DFT results

1. the reaction Al(N(CH3)2)Cl* → AlCl* + N(CH3)2* on Al/Co-terminated CoAl(110): optB88-vdW//rev-vdW-DF2 (remark: this method puts whole depositions too far uphill) energy of reaction with all species adsorbed separately 0.28 eV
2. gas-phase dissociative electron attachment e⁻ + VO(OMe)3 → VO(OMe)2⁻ + OCH3: ωB97M-V//ωB97X-D3(BJ) (remark: not checked against measurements) thermochemical onset at 0 K 2.13 eV